DFT results

monoclinic Pt3Te2Se4 [C2/m]; r²SCAN; mass density: 8.45 g/cm³; energy relative to competing phases: 15 meV atom⁻¹
orthorhombic CaFeO3 (calcium ferrate(IV)) [Pnma]; r²SCAN; mass density: 4.54 g/cm³; energy relative to competing phases: -30 meV atom⁻¹; crystal binding energy relative to isolated atoms: 5.33 eV per atom
monoclinic CsCr5Te8 (cesium chromium telluride) [C2/m]; GGA-PBE; mass density: 6.02 g/cm³; energy relative to competing phases: -31 meV atom⁻¹; crystal binding energy relative to isolated atoms: 3.23 eV per atom; N(E_F): 0.05 per eV per atom
rocksalt cobalt monoxide; PBE+U; mass density: 6.23 g/cm³; vs measured: density = 6.45 g/cm³ (fcc)
Pb2MnTeO6 [C2/m]; r2SCAN+U; mass density: 8.63 g/cm³; energy relative to competing phases: 9 meV atom⁻¹; vs measured: Pb2MnTeO6 (cubic, Fm-3m): density = 8.643 g/cm³ (single crystal, X-ray density)
monoclinic Li2HfO3 (lithium metahafnate) [C2/c]; r²SCAN; mass density: 6.69 g/cm³; energy relative to competing phases: -23 meV atom⁻¹; crystal binding energy relative to isolated atoms: 6.01 eV per atom; vs measured: Li2HfO3 (Cc): density = 6.54 g/cm³ (directly measured, not X-ray density)
orthorhombic Ba5B3O9Cl [C2221]; r²SCAN; mass density: 4.82 g/cm³; energy relative to competing phases: -14 meV atom⁻¹; crystal binding energy relative to isolated atoms: 6.14 eV per atom
orthorhombic TiFeGe (titanium iron germanide) [Pnma]; r²SCAN; mass density: 6.83 g/cm³; energy relative to competing phases: -49 meV atom⁻¹; crystal binding energy relative to isolated atoms: 4.92 eV per atom; N(E_F): 0.25 per eV per atom
trigonal In2TeO6 (indium tellurate) [P321]; r2SCAN+rVV10; mass density: 6.82 g/cm³; energy relative to competing phases: -91 meV atom⁻¹; crystal binding energy relative to isolated atoms: 4.42 eV per atom
monoclinic FeNbI6 (iron niobium iodide) [C2]; r2SCAN+U+rVV10; mass density: 5.18 g/cm³; energy relative to competing phases: 24 meV atom⁻¹
triclinic AgPtBr5 (silver platinum bromide) [P-1]; r2SCAN+rVV10; mass density: 6.12 g/cm³; energy relative to competing phases: 12 meV atom⁻¹; crystal binding energy relative to isolated atoms: 2.75 eV per atom
monoclinic UCsO3Cl [P21/m]; r²SCAN; mass density: 5.43 g/cm³; energy relative to competing phases: -38 meV atom⁻¹; crystal binding energy relative to isolated atoms: 5.60 eV per atom